First-principles data

With HSE06, we obtain for the (11-20) surface of BaYZn2Ge2 (P-3m1) (6.4 Å film) (remark: doubtful: it includes the strain energy of another functional's geometry) a surface energy of 0.90 J/m2.

Calculations on a neutral Si vacancy (V(Si)) (site 1 of 7) in monoclinic Ge1 Si7 Ta1 Ti7 (No. 6) (32-atom cell) with optB88-vdW yield a DOS within ~0.4 eV of EF of 0.646 states/eV per atom.